Calculated properties

Ca3(AsO4)2 (R-3c) was studied in r2SCAN, where its shear modulus equals 37 GPa and its Young's modulus equals 99 GPa.

W7TcSi2 (P4/mmm) was studied in r2SCAN, where its shear modulus equals 168 GPa and its Young's modulus equals 423 GPa.

Sr5Ge3 (P4/ncc) was studied in r2SCAN, where its shear modulus equals 23 GPa and its Young's modulus equals 55 GPa.

NaCd2ScHf2S8 (P2221) was studied in r2SCAN+rVV10, where its shear modulus equals 23 GPa and its Young's modulus equals 61 GPa.

Within r2SCAN, Zn32SiTe31 (P-4m2) is found to have a shear modulus of 22 GPa and a Young's modulus of 56 GPa.

Tl3Ru4O14 (C2) was studied in r2SCAN, where its shear modulus equals 78 GPa and its Young's modulus equals 198 GPa.

Within r2SCAN+rVV10, Ba3Ca2Bi3 (P6_3/mcm) is found to have a shear modulus of 18 GPa and a Young's modulus of 45 GPa.

ThSn2O4 (I4/mmm) was studied in r2SCAN+rVV10, where its shear modulus equals 44 GPa and its Young's modulus equals 106 GPa.

Within r2SCAN, NiAgCd2 (Fm-3m) is found to have a shear modulus of 21 GPa and a Young's modulus of 60 GPa.

Within r2SCAN, ScCoC2 (Amm2) is found to have a shear modulus of 103 GPa and a Young's modulus of 263 GPa.

Ca2Co14B (P42/mnm) was studied in r2SCAN, where its shear modulus equals 68 GPa and its Young's modulus equals 175 GPa.

Within r2SCAN+rVV10, BaHf6N8 (P2/c) is found to have a shear modulus of 61 GPa and a Young's modulus of 163 GPa.

ordered Hf0.5Zr0.5NI0.5Br0.5 (Pm) was studied in r2SCAN, where its shear modulus equals 22 GPa and its Young's modulus equals 52 GPa.

Ge20Si3 (Pm-3n) was studied in r2SCAN, where its shear modulus equals 45 GPa and its Young's modulus equals 110 GPa.

VRh (P4/mmm) was studied in r2SCAN, where its shear modulus equals 99 GPa and its Young's modulus equals 263 GPa.

CsGa(SeO4)2 (C2/m) was studied in r2SCAN+rVV10, where its shear modulus equals 25 GPa and its Young's modulus equals 62 GPa.